Simulation summary

At the a mean-field microkinetic model on r2SCAN+rVV10//rev-vdW-DF2 (worse than guessing on published processes) level, thermal atomic layer deposition of Ru on Ru(0001) using Ru(cod)(CO)3 followed by O3 and then H2 (doses: 10 Pa for 2 s then 100 Pa for 10 s then 100 Pa for 10 s, with 5 s purges, cod: 1,5-cyclooctadiene) (remark: this model missed its lab check; the model has no sink for the precursor's carbon, so any that stays limits growth; no sign that the precursor is stable) shows an upper temperature limit of the ALD window (scanned from 50 to 400 °C) of 400 °C.
At the a mean-field microkinetic model on rev-vdW-DF2 (worse than guessing on published processes) level, thermal ALD of rhodium on Rh(111) (precursor Rh(EtCp)(1,5-COD), first co-reactant O2, second co-reactant H2) (doses: 10 Pa for 2 s then 100 Pa for 10 s then 100 Pa for 10 s, with 5 s purges, cod: 1,5-cyclooctadiene) (remark: this model missed its lab check; the model has no sink for the precursor's carbon, so any that stays limits growth; no sign that the precursor is stable; the precursor may go on decomposing, so the real window may end far lower; the film may be impure) shows an upper temperature limit of the ALD window (scanned from 50 to 400 °C) of 400 °C.
At the a mean-field microkinetic model on rev-vdW-DF2 (worse than guessing on published processes) level, thermal ALD of Ir on Ir(111) from Ir(C2H4)2Cp, then N2H4 (doses: 10 Pa for 2 s then 100 Pa for 10 s, with 5 s purges) (remark: this model missed its lab check; the model has no sink for the precursor's carbon, so any that stays limits growth; no sign that the precursor is stable; rests on which adsorbates are assumed to crowd each other; the precursor may go on decomposing, so the real window may end far lower; the film may be impure) shows an upper temperature limit of the ALD window (scanned from 50 to 400 °C) of 400 °C.